Computed values

Calculations on an ordered monolayer of the carboxylic acid C7H6O2 (R-COOH → RCOO* + H*, R = phenyl, H* on a surface anion) on pristine MgO(100) with BEEF-vdW on rev-vdW-DF2 geometries (remark: not checked against measurements; a small difference, which magnifies errors) yield a reaction energy per added molecule (on going from 3.25 to 3.79 per nm², negative if favourable) of -2.7 eV and a reaction energy per added molecule (on going from 3.79 to 4.55 per nm², negative if favourable) of -0.6 eV. Calculations on a 4-atom Bi cluster on bare TaC(100) (unreacted with the surface) with PBEsol (remark: the same calculation in r2SCAN+rVV10 missed its lab check) yield an energy of the heaped or upright form less the flat-lying form of 0.91 eV. Calculations on an Al–N defect pair (Al_Si–N_O) in orthorhombic disilicon dinitride oxide (No. 36) (charge 0, spin 1, about C1 symmetry, nucleus: N with 1 Si at 1.75 Å and 1 Al at 1.88 Å, part of the defect and with the most spin) with HSE06 yield a principal ¹⁴N hyperfine value (smallest in size) of -21.5 MHz, a principal ¹⁴N hyperfine value (middle in size) of 39.6 MHz, a principal ¹⁴N hyperfine value (largest in size) of 40.8 MHz and a core-polarization part of the isotropic ¹⁴N hyperfine coupling of -40.4 MHz. Calculations on one Xe atom in amorphous TiSi2O6 network (at one cell's bottleneck, in a ring of 4 Ti, 4 Si and 8 O atoms, centred 1.49 Å from the nearest atom of the undisturbed glass, closest contact Xe to O 2.76 Å) with r²SCAN on r²SCAN+rVV10 geometries (remark: not checked against measurements; a learned potential made the glass; bonds of the glass change) yield a barrier to permeation (highest point of the easiest path through the glass, relative to the free gas) of 3.35 eV. Calculations on the first transition state in the aqueous cleavage of the Sn-N bond of SnF3-NHSn(OH)3 (a cluster model of the oxidised surface of a nitride of Sn) by H2O2 (keeping its O-O bond) (3 further explicit waters, etchant at 1 mol/L, a path on which the metal first binds the new group; at this point: Sn-O forms) with B3LYP-D4/C-PCM yield a Sn-N distance (bond to the leaving group) of 2.105 Å, a magnitude of the imaginary frequency of 63 cm-1, a Sn-O distance (forming bond) of 2.950 Å and an angle between the forming bond and the bond to the leaving group of 72 degrees. Calculations on MoO2Br adsorbed on Si-terminated Mo3Si(110) precovered with 11.8 O per nm² (1.35 nm² cell) with rev-vdW-DF2 (remark: the surface itself rearranges; the layer rearranges into a higher form than its reference, and a lower one may exist; the layer has a lower arrangement that the search missed) yield a shortest bond from adsorbate Mo to surface Si of 2.41 Å, a shortest bond from adsorbate Mo to surface Mo of 2.79 Å, a shortest bond from adsorbate O to surface Si of 1.66 Å, a shortest bond from adsorbate O to surface Mo of 2.26 Å, a Mo-Br bond length within the adsorbate of 2.44 Å and a longest Mo-O bond length within the adsorbate of 2.05 Å. With r2SCAN, we obtain for Nb_Zn-doped MgZnO2 (Pmc21) at 12.5% site fraction, 2.6×10²¹ Nb/cm³ (long-range-ordered alloy, q = 0 dopant with periodic images, r2SCAN lattice of the undoped host, site point group m, no SOC) (remark: not checked against measurements; the host is distorted throughout the cell; another form is close in energy, and other methods may prefer it) a computed mean energy of the second-lowest majority-spin impurity band in the gap (above the valence band edge) of 3.30 eV, a computed bottom of the second-lowest majority-spin impurity band in the gap (above the valence band edge) of 3.27 eV, a computed top of the second-lowest majority-spin impurity band in the gap (above the valence band edge) of 3.33 eV, a filling of the second-lowest majority-spin impurity band in the gap of 100 %, a share on Nb of the second-lowest majority-spin impurity band in the gap of 80 % and a share on Nb's neighbors of the second-lowest majority-spin impurity band in the gap of 12 %. With r²SCAN+rVV10//rev-vdW-DF2, we obtain for Al(CH3)2(ads) on Al3Ta(110) (Al-term., 8.6 CH3O/nm² preadsorbed) (simulation cell of 1.4 nm² in the surface plane) (remark: the same calculation in rev-vdW-DF2 missed its lab check on clean surfaces; the surface itself rearranges; the layer rearranges into a higher form than its reference, and a lower one may exist; an adsorbed state may be short-lived; the layer has a lower arrangement that the search missed; it binds differently on the clean surface) a change in adsorption energy from the clean surface (positive if weaker) of 0.42 eV.